DFT results

Sr2Pd2GeSi (P4mm); DFT (PBEsol); enthalpy of formation -0.67 eV/atom
Ga₃Mn₂ (P3̄m1), -3.6% (0001) biaxial strain; DFT-LDA; cell volume per atom 13.1 Å3/atom
Nb₃TaTi (Fmm2); DFT (r2SCAN); DOS within ~0.2 eV of EF 1.501 states/eV per atom
ZnPd₂Co (P4mm); BLYP; net magnetic moment μ 0.44 μB per atom
Sn₂Mo₁₅Se₁₉ (R3̄c), -3% (0001) biaxial strain; r2SCAN+rVV10; cell volume per atom 21.2 Å3/atom
SnSeTe, two-dimensional structure, under an in-plane biaxial strain of +2%; r2SCAN+rVV10; total energy per atom referenced to zero strain 5.579 meV per atom; mean in-plane stress (σxx + σyy)/2 (negative in compression) 2.111 N/m
C6H8N2 (P21/c), at 3 GPa; HSE06+D3(BJ); calculated direct gap Eg,dir 3.981 eV
CsRbIrCl4Br2 (I-4m2), +1.2% biaxial strain in the (001) plane; DFT (r2SCAN); out-of-plane strain normal to (001) -1.495 %
ordered SnAs₀.₇₅P₀.₂₅ (Pm3̄m); PET-OMat-S (machine-learned potential); longitudinal acoustic velocity (polycrystalline average) 4.324 km/s; vt (polycrystal) 2.472 km/s; θD from elastic constants 284.3 K
C₁₁H₈BrN₃O (P1̄), at 1 GPa; rVV10 (remark: doubtful); reciprocal of the direction-averaged inverse hole effective mass 2.114 m_e
SnCd3Se4 (Fmmm); hybrid DFT (HSE06); DOS within ~0.4 eV of EF 0.103 states/eV per atom
VSrAsO₆ (P312); hybrid DFT (HSE06); calculated direct gap Eg,dir 3.280 eV
Pd₅Co (R32), at 3 GPa; rSCAN; DOS within ~0.2 eV of EF 1.087 states/eV per atom; near-EF spin polarization -72.86 %; largest single-site spin moment (m_max) 2.381 Bohr magnetons
Ba2MnP2O8 (C2/m), +1.6% biaxial strain in the (001) plane; hybrid DFT (HSE06); maximum first-shell bond length around oxygen 1.558 Å; out-of-plane strain normal to (001) -1.140 %
Ga₂HgCoSr (P4/mmm); MACE-MPA-0 (machine-learned potential); C44 14.25 GPa; Poisson's ratio (Voigt–Reuss–Hill average) 0.290; longitudinal acoustic velocity (polycrystalline average) 3.824 km/s; vt (polycrystal) 2.078 km/s; θD from elastic constants 246.5 K
Cu₂LuLaO₅ (Cm), +3.6% [010] uniaxial strain; DFT (PBEsol); DOS within ~0.2 eV of EF 0.275 states/eV per atom; total energy per atom referenced to zero strain 7.601 meV per atom; uniaxial stress σ (positive in tension) 5.027 GPa
Ag₈Ti (I4/mmm); hybrid DFT (HSE06) (remark: doubtful: the cell isn't fully relaxed); net magnetic moment μ 0.24 μB per atom
Zr₂HfS₂Te₃Se (P1); rVV10; enthalpy of formation -1.18 eV/atom
VHfSi (P6̄2m); PET-OMat-S (machine-learned potential); C44 115.1 GPa; Poisson's ratio (Voigt–Reuss–Hill average) 0.285; longitudinal acoustic velocity (polycrystalline average) 5.512 km/s; vt (polycrystal) 3.024 km/s; θD from elastic constants 397.6 K
Al₇P₆Sb (Cm); DFT (PBEsol) (remark: doubtful); CBM effective mass 0.32 m_e
OsMnBaO₆ (P312), FM configuration; AM05; cell volume per atom 14.3 Å3/atom
CO₂ (R3̄c), at 3 GPa; HSE06+D3; calculated band gap 8.62 eV
ordered Mg₀.₅Hg₀.₅S (P3m1); rSCAN; CBM effective mass 0.16 m_e
ZrNH (P4₂/mmc); DFT-LDA; DOS within ~0.4 eV of EF 0.121 states/eV per atom